r2SCAN, on the structure from r2SCANh, of the electrons alone, at long wavelengths gives InGa4Al5Sb8As2 (P2) a n_r2SCAN of 3.456 and a r2SCAN birefringence of 0.031.
r2SCAN, on the structure from r2SCANh, of the electrons alone, at long wavelengths predicts that AlGe2As (Pmn21, No. 31) has a n_r2SCAN of 3.459 and a r2SCAN birefringence of 0.093.
r2SCAN, on the structure from HSEsol, of the electrons alone, at long wavelengths predicts that CdAlSiAs3 (P21, No. 4) has a n_r2SCAN of 3.143 and a r2SCAN birefringence of 0.058.
r2SCAN, on the structure from HSEsol, of the electrons alone, at long wavelengths predicts that NaCaBr5 (Pnma) has a n_r2SCAN of 1.916 and a r2SCAN birefringence of 0.875.